{"compound": "monoclinic HfO2", "space_group": "P21/c, monoclinic", "system": "strontium-sulfur pair (Sr(Hf)–S(O)), charge state -2, at the O site coordinated by 3 Hf at 2.04–2.14 Å", "method": "DFT-r2SCAN", "remark": "such values missed their lab check", "mean O 1s BE shift vs. defect-free bulk in the initial-state approximation (2 atoms 3.5 Å from the defect centre, higher-valued of 2 groups at this distance) [eV]": -0.51, "initial-state O 1s BE shift vs. pristine bulk (one atom, 3.6 Å from defect center) [eV]": -0.82, "initial-state O 1s BE shift vs. pristine bulk (one atom, 3.8 Å from defect center) [eV]": -0.35, "initial-state O 1s BE shift vs. pristine bulk (one atom, 3.9 Å from defect center) [eV]": -0.58}
{"compound": "alpha-Al2O3", "space_group": "R-3c", "system": "C on O's site next to Zr on Al's site, charge -1", "method": "DFT-r2SCAN", "remark": "such values missed their lab check", "initial-state O 1s BE shift vs. pristine bulk (one atom, 3.2 Å from defect center) [eV]": -0.47, "initial-state O 1s BE shift vs. pristine bulk (one atom, 3.3 Å from defect center) [eV]": -0.67, "initial-state O 1s BE shift vs. pristine bulk (one atom, 3.6 Å from defect center) [eV]": -0.37, "initial-state O 1s BE shift vs. pristine bulk (one atom, 3.8 Å from defect center) [eV]": -0.68}
{"compound": "ordered Hf0.5Zr0.5O2", "space_group": "Pc, monoclinic", "system": "nitrogen-lanthanum pair (N(O)–La(Zr)), ferroelectric orthorhombic phase with alternating (001) planes of Hf and Zr, q = +2, at the O site neighboring 2 Hf at 2.04–2.13 Å and 1 Zr at 2.17 Å", "method": "DFT-r2SCAN", "remark": "such values missed their lab check", "O 1s BE(defective) − BE(pristine), initial state only, single atom, higher-valued of 2 kinds of site at 3.8 Å from the defect centre [eV]": 0.55, "initial-state O 1s BE shift vs. pristine bulk (one atom, 4.1 Å from defect center) [eV]": 0.15, "initial-state O 1s BE shift vs. pristine bulk (one atom, 4.4 Å from defect center) [eV]": 0.52, "initial-state O 1s BE shift vs. pristine bulk (one atom, 4.6 Å from defect center) [eV]": 0.54}
{"compound": "rhombohedral LaAlO3", "system": "nitrogen-hafnium pair (N(O)–Hf(Al)), q = +2", "method": "DFT-r2SCAN", "remark": "such values missed their lab check", "initial-state O 1s BE shift vs. pristine bulk (one atom, 2.2 Å from defect center) [eV]": 0.48, "O 1s binding-energy shift from the defect-free crystal in the initial-state approximation (average of 2 atoms 2.3 Å from the defect center) [eV]": 0.62, "initial-state O 1s BE shift vs. pristine bulk (one atom, 2.4 Å from defect center) [eV]": 0.74, "initial-state O 1s BE shift vs. pristine bulk (one atom, 2.5 Å from defect center) [eV]": 2.70, "initial-state O 1s BE shift vs. pristine bulk (one atom, 3.1 Å from defect center) [eV]": 0.71, "initial-state O 1s BE shift vs. pristine bulk (one atom, 3.3 Å from defect center) [eV]": 0.10}